| compound | symmetry | system | theory | remark | result |
|---|---|---|---|---|---|
| TaTiC2 | P4/mmm | +2.4% uniaxial strain along [100] | PBEsol | - | lattice constant c 4.345 Å; density 9.880 g/cm³; mean distance to the nearest neighbour 2.173 Å; shortest distance from Ti to its first shell of neighbours 2.173 Å; longest distance from Ti to its first shell of neighbours 2.212 Å; mean transverse strain -0.517 % |
| ReNi2Si | Fm-3m | on the lattice of MnNi2Si | PBEsol | doubtful | net magnetic moment 0.0 μB per atom |